Formula  Space group  Theory  Effective mass of electrons [m_e]
K2Zn2Be2Si3O11  Imma  r2SCAN meta-GGA  0.55
Be2Cs2K4O5  #12  r2SCAN meta-GGA  0.44
Na2Al2O(BO3)2  Cc  r2SCAN meta-GGA  0.53
NNa3O3  #108  r2SCAN meta-GGA  13.00
BaCaCl2H2O2  #156  r2SCAN meta-GGA  0.45
FIMn  #14  r²SCAN+U+rVV10  7.50
C16H22N10O10  #2  r²SCAN+rVV10  30.00
B2F10HY  #11  r2SCAN meta-GGA  3.50
Ba4Cu6O13Y2  #69  r2SCAN meta-GGA  1.00
AgCs2NbS4  #70  r²SCAN+rVV10  2.10
Ca7Mg2N6  #12  r2SCAN meta-GGA  0.33
I6K2Te  #14  r²SCAN+rVV10  0.75